First-principles data

Q: What does r2SCAN give for KCoC4O4 (C2/c)?
A: The energy spacing of the two uppermost valence bands is 0.00 eV.

Task: estimate the r²SCAN+rVV10 result for CsLaHgS3 (Cmcm).
Answer: energy spacing of the two uppermost valence bands 0.00 eV

Q: What does r²SCAN+rVV10 give for CuGa2Se3Cl (Cm)?
A: The energy spacing of the two uppermost valence bands is 0.23 eV.

Q: What does r²SCAN+rVV10 give for Tl₂SnGeCl₆ (Cm, #8)?
A: The energy spacing of the two uppermost valence bands is 0.68 eV.

Task: estimate the r2SCAN result for Li₃TbEr₂Se₆ (C2/m, #12).
Answer: energy spacing of the two uppermost valence bands 0.00 eV

Task: estimate the r2SCAN result for ZrFeIrAl (F4̄3m, #216).
Answer: energy spacing of the two uppermost valence bands 0.00 eV

Task: estimate the r²SCAN+rVV10 result for Ca₅Sn₂Te₂ (Cmce, #64).
Answer: energy spacing of the two uppermost valence bands 0.17 eV

Task: estimate the r²SCAN+rVV10 result for C₄H₄F₃LiO₆S (P2₁/c, #14).
Answer: energy spacing of the two uppermost valence bands 0.00 eV

Q: What does r²SCAN+rVV10 give for BaSr₂Bi₂ (P3̄m1, #164)?
A: The energy spacing of the two uppermost valence bands is 0.35 eV.

Task: estimate the r²SCAN+rVV10 result for ordered Hg₀.₅Cd₀.₅Se (Pmn2₁, #31).
Answer: energy spacing of the two uppermost valence bands 0.00 eV

Task: estimate the r2SCAN result for SrHf4N6 (Cmcm).
Answer: energy spacing of the two uppermost valence bands 0.00 eV

Task: estimate the r2SCAN result for Ba₄InNbO₈ (Cmmm, #65).
Answer: energy spacing of the two uppermost valence bands 0.00 eV

Q: What does r²SCAN+rVV10 give for ordered Na₀.₇₅Li₀.₂₅Br (Cmmm, #65)?
A: The energy spacing of the two uppermost valence bands is 0.00 eV.

Q: What does r²SCAN+rVV10 give for CsTbSe₄ (P4/nbm, #125)?
A: The energy spacing of the two uppermost valence bands is 0.75 eV.

Q: What does r²SCAN+rVV10 give for BaAcAlS₄ (P2₁/m, #11)?
A: The energy spacing of the two uppermost valence bands is 0.25 eV.

Q: What does r²SCAN+rVV10 give for KZnAs (P6₃/mmc, #194)?
A: The energy spacing of the two uppermost valence bands is 0.00 eV.

Q: What does r²SCAN+rVV10 give for ordered HfSe₁.₅S₀.₅ (P3̄m1, #164)?
A: The energy spacing of the two uppermost valence bands is 0.00 eV.

Q: What does r²SCAN+rVV10 give for Sr₂Ag₂US₆ (C2/m, #12)?
A: The energy spacing of the two uppermost valence bands is 0.73 eV.

Q: What does r2SCAN give for Tm₃B₅O₁₂ (Pmna, #53)?
A: The energy spacing of the two uppermost valence bands is 0.00 eV.

Q: What does r²SCAN+rVV10 give for Li₂SnGeBr₆ (R3, #146)?
A: The energy spacing of the two uppermost valence bands is 0.39 eV.

Q: What does r2SCAN give for Zn₂AlO₂N (Cmc2₁, #36)?
A: The energy spacing of the two uppermost valence bands is 0.03 eV.

Task: estimate the r2SCAN result for ordered Ta₁.₈Nb₀.₂O₅ (I4̄, #82).
Answer: energy spacing of the two uppermost valence bands 0.00 eV

Q: What does r2SCAN give for Cs₂ZrF₆ (P3̄m1, #164)?
A: The energy spacing of the two uppermost valence bands is 0.00 eV.

Q: What does r²SCAN+rVV10 give for Li₃AsO₄·8H₂O (P1, #1)?
A: The energy spacing of the two uppermost valence bands is 0.01 eV.